DFT results

Os₂InZn₄Ga (R-3m)
functional: DFT (PBE)
N(E) within ~0.2 eV of EF: 0.522 states/eV per atom

NaLaHf₂O₆ (Amm2)
functional: DFT (PBE)
ΔHf: -3.3 eV atom⁻¹

Zr₂WAlN₄ (Cm)
functional: PET-OMAD-S (machine-learned potential)
bulk modulus K: 242 GPa

Cu₂AgSn (Fm-3m)
functional: DFT (PBEsol)
N(E) within ~0.2 eV of EF: 0.219 states/eV per atom
⟨vF⟩: 12.10 10⁵ m/s